| Crystal | System | Method | Remark | Result |
|---|---|---|---|---|
| gas-phase reaction Rh(MeCp)(CO)2 + NH3 → Rh(NH2)(CO)2 + MeCpH | - | transition-state theory on PBE0-D3(BJ) | not checked against measurements; the saddle lies below the separated products; the barrier from the reactants' complex may be much higher | log10 of the pseudo-first-order rate coefficient (s⁻¹) at 200 °C under 100 Pa of the co-reactant -10.9; log10 of the pseudo-first-order rate coefficient (s⁻¹) at 300 °C under 100 Pa of the co-reactant -8.3; log10 of the pseudo-first-order rate coefficient (s⁻¹) at 400 °C under 100 Pa of the co-reactant -6.7 |
| 6-layer stack of H-MoTe2 in AbA BcB CaC AbA BcB CaC stacking | sites lettered from the bottom, anions in capitals | rev-vdW-DF2 with spin-orbit coupling | not checked against measurements | average electrostatic potential at the atoms of layer 2 relative to those of layer 1 (layers numbered from the bottom) -49.6 mV; average electrostatic potential at the atoms of layer 3 relative to those of layer 2 (layers numbered from the bottom) -59.5 mV; average electrostatic potential at the atoms of layer 4 relative to those of layer 3 (layers numbered from the bottom) -59.4 mV; average electrostatic potential at the atoms of layer 5 relative to those of layer 4 (layers numbered from the bottom) -59.5 mV; average electrostatic potential at the atoms of layer 6 relative to those of layer 5 (layers numbered from the bottom) -65.4 mV |
| one excess Ga atom in amorphous carbon hydrogenated to 36 at.% H | charge +1, mean over cells' lowest sites | DFT (r2SCAN) | the glass is a bond-switching model | Bader charge on the Ga atom 1.22 e; net spin moment 0 μ_B |
| α-quartz silica | Cr_Si center, charge +1, spin 1/2, about C2 symmetry, nucleus: Cr with 4 O at 1.67 to 1.68 Å, part of the defect and with the most spin | hybrid DFT (HSE06) | transition-metal guests' couplings missed their lab check; the orbital term is left out, and may be large | isotropic ⁵³Cr hyperfine coupling constant 23.3 MHz; ⁵³Cr dipolar hyperfine coupling A_dip (A∥ = A_iso + 2A_dip) -24.4 MHz |
| the gas-phase ion-pair formation e⁻ + TiF3Cl → TiF2Cl⁺ + F⁻ + e⁻ | - | PBE0-D3(BJ)//ωB97X-D3(BJ) | not checked against measurements | thermodynamic energy threshold E_thr at 0 K 11.50 eV |
| clean Si(111)-2×2 with adatoms | gain peak (mostly the symmetric Si-H stretch of SiH3 bonded to Si) in the infrared difference spectrum (after less before, reacting groups only, field normal to the surface, 20 cm-1 line width) of the step SiH4(g) → SiH3* + H* (at an adatom and the nearest rest atom (bare Si and bare Si)), 1.5 nm² cell | r²SCAN+rVV10 | the product may have lower forms | harmonic vibrational frequency 2190 cm⁻¹ |
| interstitial H in a-InGaZnO4 cooled at a rate of 3 K ps⁻¹ | mean over samples | HSE06 (relaxed in HSE06) + transition-state theory with r²SCAN prefactors | a learned potential made the glass; the activation energy is too high, to judge by measurements | log D (base 10, D in cm²/s) at 100 °C with EF pinned at the CBM and trapping in the -1 charge state -17.9; log D (base 10, D in cm²/s) at 200 °C with EF pinned at the CBM and trapping in the -1 charge state -14.4; log D (base 10, D in cm²/s) at 300 °C with EF pinned at the CBM and trapping in the -1 charge state -12.1; log D (base 10, D in cm²/s) at 400 °C with EF pinned at the CBM and trapping in the -1 charge state -10.5 |
| SiF2CH3 adsorbed on Ru/Si-terminated CsCl-type RuSi(110) | - | rev-vdW-DF2 | - | q_ads (Bader) 0.02 e; adsorption-induced work function change at a coverage of one adsorbate per 0.97 nm² 0.22 eV; wavenumber of the stiffest harmonic adsorbate mode 3021 cm⁻¹ |
| o-HfO2:Zr (Pca2₁, 75% of cations) with the dopants filling successive neighbouring cation planes stacked along [010] | stress-free, Zr24Hf8O64 cell, lowest unconstrained path found for polarization reversal in 32 formula units | r²SCAN+rVV10 | not checked against measurements | barrier height for polarization switching 49.2 meV per formula unit |
| gaseous Al(C5Me5)Me | name: methyl(pentamethylcyclopentadienyl)aluminium | ωB97M-V//ωB97X-D3(BJ) | - | energy change on structural relaxation of the cation after vertical ionization -1.02 eV; energy change on anion relaxation after vertical electron attachment (with structural rearrangement) -0.55 eV |
| the reaction cyclo[CH2CH2CHCHCH]* → CpH* + H* on Pt(111) | - | optB88-vdW//rev-vdW-DF2 | not checked against measurements | energy change of the surface reaction, each species adsorbed on its own -0.10 eV |
| reaction Zn(C2H5)2(g) + MoO2Br2(g) → Mo(s) + ZnBr2(g) + C2H6(g) + 2 CO(g) + 2 H2(g) | - | CCSD(T) with measured sublimation enthalpies | - | heat of reaction at 298 K (ΔH) -0.18 eV |
| ZrF4 + CH3 → ZrF3 + CH3F (abstraction, gas phase) | - | r²SCAN-D4//ωB97X-D3(BJ) | the same calculation in ωB97M-V missed its lab check on activation energies; the saddle lies below the separated products | enthalpy of activation at 298 K (doublet pathway, from separated reactants) 180.1 kJ mol⁻¹ |
| OH-terminated amorphous WO3 (4.1 groups/nm², a model for natively oxidized W) compared to OH-terminated amorphous SiO2 (4.1 groups/nm²) | initial uptake of tricarbonyl(trimethylenemethane)ruthenium after the inhibitor butylphosphonic acid (100 Pa; a layer with a one-molecule gap in each cell wherever it stays), precursor at 10 Pa | transition-state theory on optB88-vdW//r²SCAN+rVV10 (no better than guessing on published processes) | r2SCAN+rVV10 missed its lab check on sticking probabilities; first steps on ideal surfaces, not a film's selectivity; one patch of a glass that a learned potential made; the limits are for a further step that takes 1 s or no time; the reference surface relaxed to a lower form; the slab has a lower form; this approach missed its lab check on selectivity; uptake on SiO2 may be too high; uptake on oxidised W is rough | lower end of the estimated range of log10 of the oxidised W versus SiO2 uptake-rate ratio at 250 °C 8.4; lower end of the estimated range of log10 of the oxidised W versus SiO2 uptake-rate ratio at 350 °C 5.1; upper bound of the log10 uptake-rate ratio of oxidised W to SiO2 at 250 °C 10.5; upper bound of the log10 uptake-rate ratio of oxidised W to SiO2 at 350 °C 9.0 |
| substitutional S on Ti sites at the (113) twin boundary of C54-TiSi2 | one solute atom per 0.72 nm², with a the shortest axis and c the longest | DFT-PBEsol | not checked against measurements; the solute relaxes over 1 Å off that site | solute segregation energy to the energetically preferred site from a substitutional site in bulk TiSi2 (negative if bound) -2.24 eV |
| O dangling bond (backed by one Si) near the interface of SiO2 on Si0.75Ge0.25(001) strained to Si | 5.3 Å into the amorphous SiO2 from interface 1, total charge 0, reaction: O-H + H′2 → O-H′ + HH′ | HISS + transition-state theory with a kT/h prefactor | one path at one site in one model; the reactants have a lower arrangement; the same calculation in HSE06 missed its lab check | order of magnitude, log10(k/s⁻¹), of the forward rate with zero-point vibrational energy correction at 125 °C -24.5; order of magnitude, log10(k/s⁻¹), of the forward rate with zero-point vibrational energy correction at 400 °C -9.0 |
| tetragonal (P42/nmc) Hf0.5Zr0.5O2 with Ga on 12.5% of the cation sites and compensating vacancies on 3.12% of the O sites | clamped to the polar phase's (001) plane at +2% biaxial strain, in its own lowest orientation, one quasi-random Hf14Zr14Ga4O62 cell | r²SCAN+rVV10 | the tetragonal cell is distorted, and is tetragonal only on average | theoretical density 7.633 g/cm^3; ω_eff of the polar phonons 262 cm⁻¹ |
| OSG network (SiCOH) of composition Si22C22O33H66 with as many CH3 groups as silicon atoms | one HF molecule, at one cell's lowest site, centred 2 Å from the nearest atom of the undisturbed glass, closest contact H to O 1.60 Å, at rest | r²SCAN+rVV10 | the glass is a bond-switching model | highest harmonic frequency of the guest (host atoms fixed) 3300 cm⁻¹; 2nd highest harmonic eigenfrequency of the guest with the glass immobilised 870 cm⁻¹; 3rd highest harmonic vibrational wavenumber of the guest in the rigid glass 750 cm⁻¹; harmonic vibrational frequency of the guest's 4th highest mode with the glass atoms frozen 220 cm⁻¹; harmonic vibrational frequency of the guest's 5th highest mode with the glass atoms frozen 120 cm⁻¹; harmonic vibrational frequency of the guest's 6th highest mode with the glass atoms frozen 80 cm⁻¹ |
| amorphous TiO2 with 4.1 OH/nm² | reaction C2H5O* + H2O → EtOH + OH* at a full inhibitor layer of ethanol (bound by EtOH + OH* → C2H5O* + H2O; 4.1 per nm²), 1.46 nm² cell | r²SCAN+rVV10 | one patch of a glass that a learned potential made | length of the new O-Ti bond in the product 1.89 Å |
| the aqueous equilibrium [VF3(H2O)3] + F⁻ ⇌ [VF4(H2O)2]⁻ + H2O | - | PBE0-D3(BJ)/SMD//B3LYP-D4 with no outer waters | the same calculation in ωB97M-V/SMD missed its lab check; the method's mean absolute error on like measurements is 8.8 log units | common logarithm of the equilibrium binding constant at 25 °C 13.3 |
| the gas-phase dissociative electron attachment e⁻ + SnCl3(StBu) → SnCl3⁻ + StBu | - | r²SCAN-D4//ωB97X-D3(BJ) | not checked against measurements | thermodynamic energy threshold E_thr at 0 K -1.29 eV |
| reaction Rh(hfac)(CO)2* + O* → Rh(hfac)(CO)* + CO2* on Rh(211) | hfac: hexafluoroacetylacetonate | rev-vdW-DF2 | this method missed its lab check; the saddle is only one stage's, and another may be higher; DFT didn't follow the whole path | E_act vs. separately adsorbed reactants 1.43 eV |
| GaEt3 adsorbed on bare W(110) | coverage 0.88 per nm², reacted: split into GaC4H10 (on W) and C2H5 (on W), 1 Ga-C bond opened | rev-vdW-DF2 | the same calculation in r2SCAN+rVV10 missed its lab check; other products may be lower | reactive adsorption energy E_ads vs. gas-phase adsorbate (more negative = stronger binding) -2.97 eV |
| short-circuited IrO2(100)/Pca2_1-Hf0.5Zr0.5O2(001)/IrO2(100) heterostructure with each electrode terminated by its O plane | 8 cation planes thick, ordered alloy, rutile IrO2 strained to fit the film, abrupt single-domain model, polarization counted from cubic fluorite, polarized from bottom to top, with one O moved from the film's outermost layer into the electrode at the top interface, one per 79 Å², neutral cell | spin-polarized r²SCAN+rVV10 on geometries relaxed without spin | not checked against measurements; an electrode reconstructed; an unfinished lab check has two electrodes in the wrong order; the film became distorted at an interface | energy to remove that O from the film and insert it into the electrode 5.29 eV |